Calculated properties

DD-r2SCAN predicts that an oxygen–aluminum divacancy in alpha-alumina (energetically preferred configuration in each charge state) (remark: not checked against measurements) has a V_rel (q = -1, E_F = VBM) of 4.2 Å³, a ΔV_rel (q = -1, E_F = E_C) of -3.8 Å³, a dE_f/dε_∥ ((001) biaxial strain, tension positive, charge state -1, E_F = E_VBM) of -181 meV/%, a lowest slope of formation energy vs. tensile strain among defect orientations, uniaxial stress along [100], charge -1, Fermi level at the valence band maximum of -101 meV/% and a maximum strain derivative of the defect formation energy over orientations, uniaxial tension along [100], charge state -1, Fermi level at the VBM of -8 meV/%.
ωB97M-V/SMD//B3LYP-D4 predicts that the aqueous cleavage of the Si-O bond of SiF3-OSiH3 (a cluster model of SiO2) by H2PO4⁻ (3 further explicit waters, etchant at 1 mol/L, associative path) (remark: this method missed its lab check; no saddle was found, so a constrained structure stands in for it) has a ΔE_elec of TS1 (Si-O formation) vs. separated reactants of -29.6 kJ/mol.
HSE predicts that an O vacancy (charge +1; the missing O was bonded to 1 In, 2 Ga and 1 Zn; nearest metals Ga at 2.0 Å, In at 2.4 Å, Ga at 2.5 Å, Ga at 2.8 Å and Zn at 2.9 Å) in InGaZnO4 in the amorphous state (remark: not checked against measurements; a learned potential made the glass; it may ionize in a larger cell) has a ΔE vs. the mean of the q+1 and q−1 charge states (state q never stable if ΔE > 0) of 0.59 eV.
r²SCAN predicts that an O atom (bonded to 2 In and 2 Ga; 3.70 Å from the defect) at an O vacancy (charge +2; the missing O was bonded to 1 In and 2 Ga; nearest metals Ga at 2.1 Å, In at 2.1 Å, Ga at 2.2 Å, Ga at 2.6 Å and Ga at 3.4 Å) in amorphous oxide of In and Ga in the atomic ratio 1:2 (remark: such values missed their lab check; a learned potential made the glass; includes a lasting rearrangement of the glass; the sign means little, as η is near 1) has a C_Q(¹⁷O) of -1.53 MHz and a quadrupolar asymmetry of 0.91.
harmonic transition-state theory on optB88-vdW//rev-vdW-DF2 gives the reaction Al(CH3)2Cl* → Al(CH3)2* + Cl* on Ni(111) (remark: the same calculation in rev-vdW-DF2 missed its lab check on barriers; a bond is so stretched that an adsorbate may be little more than its pieces; a pose with a barely broken bond is lower; the path may not begin at the reactant's pose; it probably has a faster way to split) a log10 of the forward rate constant in s⁻¹ at 200 °C of 12.2, a log10 of the forward rate constant in s⁻¹ at 300 °C of 12.2 and a log10 of the forward rate constant in s⁻¹ at 400 °C of 12.2.
optB88-vdW//r2SCAN+rVV10 gives the reaction O-H* + MoO2Cl2 → O-MoO2Cl* + HCl at a full inhibitor layer of acetic acid (bound by AcOH + OH* → C2H3O2* + H2O; 4.5 per nm²), less one molecule per cell, on hydroxylated monoclinic ZrO2(-111), with 4.5 bridging OH per nm² (1.33 nm² cell) (remark: not checked against measurements) an E_TS relative to the separated reactants of -0.73 eV, an E_a from the adsorbed state of 1.18 eV, a shift of the transition-state energy by the inhibitor, inhibited less uninhibited surface, each at its best site of 1.13 eV and an energy of the separated products relative to the separated reactants of -0.80 eV.
RPBE//rev-vdW-DF2 gives CHOH* dissociation to COH* + H* at the (111) surface of platinum a reaction barrier measured from the adsorbed reactant of 0.57 eV.
r2SCAN+rVV10 gives the band of the Si-O stretch of OH bonded to Si (mixed with the motion of the slab's own bonds; the lower in wavenumber of 2 such; 2 modes per cell) at the reacting site before the step O-H* + O-HfCl3* → (O)2HfCl2* + HCl (earlier: HfCl4 binds at O-H and loses Cl as HCl) on amorphous SiO2 surface model (OH coverage = 4.1 nm⁻²) (computational cell 1.5 nm² in area) (remark: not checked against measurements; one small patch, and a learned potential made the glass) an IR intensity per cell with the field normal to the surface of 58 km/mol.
CCSD(T)//ωB97X-D3(BJ) gives the gas-phase ion-pair formation e⁻ + ZrCl3(NHMe) → ZrCl2(NHMe)⁺ + Cl⁻ + e⁻ (remark: not checked against measurements) a thermochemical onset at 0 K of 8.42 eV.
r2SCAN+rVV10 predicts that a C atom (bonded to 3 H and N; one of 2 alike) of intact adsorbed SiMe3(NMe2) on Ru(0001)-p(2×2)-O (θ = 1/4, hcp sites) (areal coverage of 0.99 per square nanometer) has a shortest C–H bond length of 1.09 Å, a distance from C to its farthest bonded H neighbor of 1.10 Å, a d(C–N) of 1.47 Å and a z coordinate relative to the highest non-hydrogen atom of the slab without adsorbate of 2.0 Å.
RPBE//r2SCAN+rVV10 gives the removal of one surface atom as SiCl2(g) on HCl-covered Si(111):H (one H atop each top-layer Si atom, 2.6 adsorbed HCl per nm²) (periodic surface cell, 1.15 nm² in area) (remark: not checked against measurements; a rebuilt layer, which a real surface needn't reach; an upper bound) an energy cost of removal at the easiest site found, with any ligands abstracted from the surface of 1.06 eV.
r²SCAN predicts that the C vacancy at the Si core of the Lomer edge dislocation in cubic silicon carbide (F-43m) (Burgers vector 1/2⟨110⟩, line along ⟨110⟩, glide plane (001), core structure: 5/7 ring, one defect per 12.3 Å of line) (remark: not checked against measurements; the crystal between the cell's cores is strongly sheared) has a (+2/+1) transition level above the bulk valence band maximum for the defect at the dislocation core of 0.95 eV, a (+1/0) transition level above the bulk valence band maximum for the defect at the dislocation core of 1.07 eV, a +2/+1 charge-state transition energy in the bulk crystal, away from the dislocation, referenced to the bulk valence band edge of 1.31 eV and a +1/0 charge-state transition energy in the bulk crystal, away from the dislocation, referenced to the bulk valence band edge of 1.53 eV.
RPBE ΔSCF on r2SCAN+rVV10 geometries gives a surface Ti atom (bonded to H and 7 Si, and to C and Al of the adsorbate; 0.1 Å above the adsorbate-free surface's top heavy atom) beside intact adsorbed AlMe2(OiPr) on bare C54-TiSi2(001) (coverage 0.64 per nm²) (remark: its lab check passed, but had no case like this; the thin slab distorts; the surface is metastable, as it has a lower form; a bond of the surface opens) a Ti 2p3/2 binding energy shift relative to the substrate peak of 0.51 eV.
r2SCAN+rVV10 gives one N2 molecule in P-doped amorphous SiO2 (PSG) with eight Si atoms for every P atom (simulation cell Si32P4O74) (bottleneck of one cell, ring = 9 Si + 1 P + 10 O, d(bottleneck center–nearest atom) = 2.15 Å in the unperturbed host, guest–host d_min = 2.56 Å for N···O) (remark: not checked against measurements; the glass is a bond-switching model) a percolation barrier for permeation through the glass, measured from the free gas of 0.79 eV, an E_a for diffusion (highest transition state on the easiest route through the glass vs. the most stable site) of 1.01 eV and a ΔZPE (permeation barrier) of 0.06 eV.
r2SCAN+rVV10 gives a shorted capacitor of polar (Pca21) Hf0.5Zr0.5O2 (001) between W(110) electrodes (8 cation planes thick, ordered alloy, at -1% biaxial strain, bcc W strained to fit the film, abrupt single-domain model, polarization counted from cubic fluorite, planes counted from the interface that the polarization points away from) (remark: not checked against measurements) an average cation Bader charge in cation layer 7 of 2.66 e and an average cation Bader charge in cation layer 8 of 2.28 e.
r2SCAN+rVV10//rev-vdW-DF2 predicts that the reaction Ni(tmeda)* → Ni(CH3N(CH3)CH2CHN(CH3)CH3)* + H* on Al/Ni-terminated NiAl(110) (tmeda: tetramethylethylenediamine) (remark: this method puts whole depositions too far uphill) has a ΔE_r (each adsorbed species calculated separately) of 0.28 eV.
ωB97M-V//PBE0-D3(BJ) predicts that the gas-phase reaction Pt(CO)3(py) → Pt(CO)3 + pyridine (py: pyridine) (remark: not checked against measurements) has a DH_298 (bond dissociation enthalpy) of 20.3 kJ/mol, a Gibbs free energy of reaction at 298 K and 1 bar of -21 kJ/mol, a Gibbs free energy of reaction at 500 K and 1 bar of -52 kJ/mol and a Gibbs free energy of reaction at 700 K and 1 bar of -84 kJ/mol.
GGA-PBEsol gives H atom adsorption on the (110) surface of cubic molybdenum (Im-3m) (unreconstructed vicinal (5 4 -1) surface, steps along [1-11], terrace width 11.5 Å, one H per 8.1 Å of step length, H at a step site, bound to 2 step-edge Mo) (remark: not checked against measurements) a relative energy ΔE with respect to the most favorable terrace site of -0.03 eV.
ωB97M-V//r2SCAN+rVV10 gives (dimethylamino)trimethylsilane adsorbed on 2×1 reconstruction of the Si0.5Ge0.5 (100) surface terminated with one hydrogen per dimerized atom (1.22 nm² of surface per supercell) (remark: not checked against measurements; one random arrangement of the alloy) a molecular ΔE_ads (negative for binding) of -0.54 eV.
optB88-vdW//r2SCAN+rVV10 predicts that the reaction [C4H10N]H* + Hf(NMe2)4 → [C4H10N]Hf(NMe2)3* + HNMe2 (Hf(NMe2)4 = tetrakis(dimethylamido)hafnium) at a full inhibitor layer of butylamine (bound by BuNH2 → C4H11N*; 1.7 per nm²), less one molecule per cell, on amorphous Si3N4 with 4.3×10¹⁴ cm⁻² NH2 and 4.3×10¹⁴ cm⁻² NH (1.16 nm² of surface per supercell) (remark: not checked against measurements; its edge-sharing tetrahedra may be unusually reactive; one patch of a glass that a learned potential made; the slab has a lower form) has an E_TS relative to the separated reactants of -0.83 eV, an E_a from the adsorbed state of 0.81 eV, a ΔE_rxn (separated reactants → adsorbed products) of -1.62 eV and an energy of the separated products relative to the separated reactants of -0.16 eV.
RPBE//rev-vdW-DF2 predicts that Ir(CH2CHCH2)3 dissociation into Ir(CH2CHCH2)2 and CH2CHCH2 on the Si-terminated (011) surface of IrSi (lattice axes b < a < c) (remark: the barrier may be far too high, as the path may not begin at the reactant's lowest pose; DFT didn't follow the whole path) has a reaction barrier measured from the adsorbed reactant of 1.03 eV and an E_a,app (from the gas-phase reactant) of 0.37 eV.
GGA-PBEsol gives wurtzite AlN with Dy on 16.7% of the cation sites (stress-free, one quasi-random Al40Dy8N48 cell) (remark: the same calculation in HSE06 missed its lab check; 4f levels left out) a calculated bandgap (counting any defect levels) of 3.2 eV.
HSE06 ΔSCF on r2SCAN geometries gives an In atom (with a share of the trapped electrons; neighbours O at 2.13, 2.17 and 2.30 Å; nearest metal Ga at 2.59 Å; 5.25 Å from the defect) at an O vacancy holding one H (charge -1; as H on metal; the missing O was bonded to 2 In and 1 Ga; nearest metals In at 2.0 Å, In at 2.3 Å, Ga at 2.4 Å, Ga at 3.0 Å and Zn at 3.5 Å) in amorphous multicomponent oxide with In, Ga and Zn cations in a mole ratio of 3:1:2 (remark: not checked against measurements; a learned potential made the glass; metals trap two of the electrons, and in HSE06 such forms are almost never as stable as charge +1; without the cell's charged background, about 0.2 eV higher per unit of positive charge) an In 3d core-level shift (CLS) from the mean In binding energy in the pristine film of -0.10 eV.
B3LYP-D4/C-PCM with no outer waters gives aqueous-phase [Ca(C2H4NO2)(H2O)5]+ (pentagonal bipyramidal, singlet, ligand bound by 2 carboxyl O; ligand, in any protonation state: glycinate) a highest vibrational wavenumber in the harmonic approximation of 3857 cm^-1.